1. hydroxylated w-ZnO(0001) with a bridging OH coverage of 5.6 nm⁻², surface O atom (bonded to 3 Zn, and to In of the adsorbate; 0.1 Å below the adsorbate-free surface's top heavy atom) beside the adsorbed product of the step O-H* + InMe3 → O-InMe2* + CH4, surface coverage 0.92 nm⁻²: r2SCAN+rVV10 (remark: the slab has an unscreened polarization field; the product may have lower forms) d$_{min}$(O–Zn) 2.03 Å, length of the longest oxygen–zinc bond 2.18 Å, O(surface)-In(adsorbate) bond distance 2.12 Å